First-principles data

crystal	case	theory	remark	log10(rate on oxidised TiN / rate on SiO₂) at 250 °C	log10(rate on oxidised TiN / rate on SiO₂) at 350 °C
TiN(111) bearing a full monolayer of O on the next N sites, one third of them capped with H, vs. amorphous SiO₂ at 4.1 OH/nm²	initial uptake of bis(acetylacetonato)dicarbonylruthenium with no inhibitor, precursor at 10 Pa	transition-state theory on optB88-vdW//r2SCAN+rVV10 (no better than guessing on published processes)	r2SCAN+rVV10 missed its lab check on sticking probabilities; first steps on ideal surfaces, not a film's selectivity; one patch of a glass that a learned potential made; the slab has a lower form; this approach missed its lab check on selectivity; uptake on SiO2 is rough; uptake on oxidised TiN is rough	2.4	0.9